DFT results

Formula  System  Theory  Remark  Result
gas-phase reaction Hf(CH3O)(MeCp)2(CH3) + Si(O)(OSiH3)2 → Hf(OSi(OSiH3)2(cyclo[C(CH3)CHCHCHCH]))(CH3O)(MeCp)(CH3)  second reactant: a molecular model of a silanone, which is an Si=O; surface modeled: silica  ωB97M-V//ωB97X-D3(BJ)  not checked against measurements  reaction enthalpy at 298 K -240.9 kJ/mol; Gibbs energy of reaction at 100 °C and 1 bar -171.0 kJ/mol; Gibbs energy of reaction at 200 °C and 1 bar -150.8 kJ/mol; Gibbs energy of reaction at 300 °C and 1 bar -130.6 kJ/mol; Gibbs energy of reaction at 400 °C and 1 bar -110.4 kJ/mol
gas-phase silylation W((CH3)3CN)2(N(CH3)2)2 + SiH4 → W((CH3)3CN)2(N(CH3)2)(SiH3) + HN(CH3)2  -  PW6B95-D3(BJ)//ωB97X-D3(BJ)  not checked against measurements  reaction enthalpy at 298 K 39.5 kJ/mol